When Mg on Zn's site in wurtzite ZnO in P63mc (neutral) is calculated with DFT (r2SCAN), the on-site IFC of Mg (softest axis) is 13.2 eV/Å², the on-site force constant of Mg along the intermediate principal axis is 14.1 eV/Å² and the largest eigenvalue of the on-site force-constant matrix of Mg is 14.1 eV/Å².

We ran DFT (r2SCAN) on Mg on In's site in ZnInGaO4 in R3m (ordered model, charge -1) and found that its on-site IFC of Mg (softest axis) is 6.0 eV/Å², its on-site force constant of Mg along the intermediate principal axis is 9.4 eV/Å² and its largest eigenvalue of the on-site force-constant matrix of Mg is 9.4 eV/Å².

We ran hybrid DFT (HSE06) on Mg substituting for B (MgB) in boron nitride (BN) in F-43m (defect charge +1, spin magnetic moment 2 μB) (remark: rough, as its spin state depends on the k-points) and found that its on-site IFC of Mg (softest axis) is 23.8 eV/Å², its on-site force constant of Mg along the intermediate principal axis is 23.8 eV/Å² and its largest eigenvalue of the on-site force-constant matrix of Mg is 29.3 eV/Å².